Task: estimate the r²SCAN result for Ca substituting for Y in LaYPd6 (P4/mmm) (1 in 4) (remark: doubtful).
Answer: substitution energy 1.53 eV

Task: estimate the LDA result for Pb substituting for In in Ge2BiInTe5 (P3m1) (1 in 4) (remark: doubtful: it includes the strain energy of another functional's geometry).
Answer: substitution energy 0.11 eV